Within rev-vdW-DF2, phosphorus triiodide (P6$_{3}$, hexagonal) is found to have a lowest zone-centre optic mode frequency (negative when imaginary) of 32.99 cm-1.